Calculated properties

With DFT (r2SCAN), we obtain for the neutral boron vacancy (V_B) in BFe2SiY (I4mm, No. 107) (pure-element reservoirs, 25-atom supercell) a ΔEf of 2.06 eV.
Calculations on a neutral zirconium-on-tin antisite defect (Zr_Sn) in intermetallic ZrAuInSn (Pmmm, No. 47) (pure-element reservoirs, 32-atom supercell) with DFT (PBEsol) yield a ΔEf of -0.27 eV.
With hybrid DFT (HSE06), we obtain for a neutral lanthanum-on-scandium antisite defect (La_Sc) in intermetallic LaSc2Zn (P4/mmm, No. 123) (pure-element reservoirs, 32-atom supercell) (remark: doubtful: it includes the strain energy of another functional's geometry) a ΔEf of 0.24 eV.
Calculations on the neutral nitrogen vacancy (V_N) (site 1 of 3) in CHf6N5 (R-3, No. 148) (pure-element reservoirs, 48-atom supercell) with DFT (r2SCAN) (remark: doubtful) yield a ΔEf of 3.31 eV.
With r2SCAN+rVV10, we obtain for a neutral hydrogen interstitial (H_i) in intermetallic Ni6AuCu2Sn3 (I4/mmm, No. 139) (pure-element reservoirs, 24-atom supercell) a ΔEf of 0.52 eV.
With DFT (PBEsol), we obtain for a neutral Ta vacancy (next to 8 Mo and 6 Ta) in Ta3Mo5 (I4mm) (32-atom cell, Mo-rich) a ΔEf of 4.07 eV.
Calculations on a neutral Ga-on-Pd antisite (9-fold site) in Y3Pd4Ga4 (C2/m) (33-atom cell, from the pure elements) with BEEF-vdW (remark: doubtful: it includes the strain energy of another functional's geometry) yield a ΔEf of 0.56 eV.
With DFT (r2SCAN), we obtain for the neutral palladium vacancy (V_Pd) (12-fold site) in intermetallic Pd4Sn (Fdd2, No. 43) (Pd-rich case, periodic cell with 30 atoms) a ΔEf of 0.85 eV.
With DFT (r2SCAN), we obtain for neutral interstitial oxygen (O_i) in W2TiVO8 (tungsten titanium vanadium oxide) (Imm2, No. 44) (pure-element reservoirs, 36-atom supercell) (remark: doubtful: the cells may be in different spin or electronic states, so their differences needn't come from the stated change) a ΔEf of -0.93 eV.
With DFT (LDA), we obtain for the neutral lead vacancy (V_Pb) (next to 6 S) in Pb3S2Se (P4/mmm, No. 123) (pure-element reservoirs, 24-atom supercell) (remark: doubtful: it includes the strain energy of another functional's geometry) a ΔEf of 2.96 eV.
With DFT (r2SCAN), we obtain for a neutral In vacancy (site 2 of 5) in In5Ga2P6As (P1) (28-atom cell, from the pure elements) a ΔEf of 4.76 eV.
With r2SCAN+SOC, we obtain for a neutral Sr vacancy (site 2 of 2) in Sr2Ag2PBi (P3m1) (24-atom cell, from the pure elements) (remark: doubtful: it includes the strain energy of another functional's geometry) a ΔEf of 2.65 eV.